First-principles data

transition-state theory on HSE06-D3(BJ)//r2SCAN+rVV10 predicts that (cyclopentadienyl)indium adsorbed on a full inhibitor layer of (dimethylamino)trimethylsilane (bound by SiMe3(NMe2) + H* → SiC3H9* + C2H7N; 2.5 per nm²), less one molecule per cell, on non-crystalline HfO2 with 6.7 surface OH groups per square nanometer (surface cell area 1.19 nm²) (remark: not checked against measurements; one patch of a glass that a learned potential made; with estimated vibrations) has an Arrhenius activation energy for molecular desorption (250 °C) of 0.80 eV, a log10[k_des,mol (s⁻¹)] at 150 °C of 6.5, a log10[k_des,mol (s⁻¹)] at 250 °C of 8.4 and a log10[k_des,mol (s⁻¹)] at 350 °C of 9.6.
transition-state theory on r2SCAN+rVV10 predicts that HfCl4 adsorbed on a full inhibitor layer of benzenethiol (bound by PhSH → C6H5S* + ½ H2; 2.0 per nm²), less one molecule per cell, on bare W(110) (1.48 nm² cell) (remark: not checked against measurements; with estimated vibrations) has an Arrhenius activation energy for molecular desorption (250 °C) of 3.13 eV, a log10(ν_des / s⁻¹) for desorption of the intact molecule at 250 °C of 18.3, a log10[k_des,mol (s⁻¹)] at 150 °C of -19.0, a log10[k_des,mol (s⁻¹)] at 250 °C of -11.9 and a log10[k_des,mol (s⁻¹)] at 350 °C of -7.0.
transition-state theory on r2SCAN+rVV10 predicts that tris(acetylacetonato)iridium adsorbed on a full inhibitor layer of (dimethylamino)trimethylsilane (bound by SiMe3(NMe2) → SiC5H14N* + ½ H2; 1.9 per nm²), less one molecule per cell, on bare Ru(0001) (1.57 nm² cell) (remark: not checked against measurements; with estimated vibrations) has an Arrhenius activation energy for molecular desorption (250 °C) of 1.65 eV, a log10(ν_des / s⁻¹) for desorption of the intact molecule at 250 °C of 22.8, a log10[k_des,mol (s⁻¹)] at 150 °C of 3.1, a log10[k_des,mol (s⁻¹)] at 250 °C of 6.9 and a log10[k_des,mol (s⁻¹)] at 350 °C of 9.4.
transition-state theory on HSE06-D3(BJ)//r2SCAN+rVV10 gives bis(N,N'-diisopropylacetamidinato)manganese adsorbed on methyl-functionalized amorphous SiO2 (model of SiOCH) with 2.8 Si-CH3/nm² and 1.4 OH/nm² (surface cell area 1.45 nm²) (remark: not checked against measurements; one patch of a glass that a learned potential made; the slab may have a lower form) an Arrhenius activation energy for molecular desorption (250 °C) of 1.13 eV, a log10[k_des,mol (s⁻¹)] at 150 °C of 6.5, a log10[k_des,mol (s⁻¹)] at 250 °C of 9.1, a log10[k_des,mol (s⁻¹)] at 350 °C of 10.9 and a log10[k_des,mol (s⁻¹)] at 450 °C of 12.1.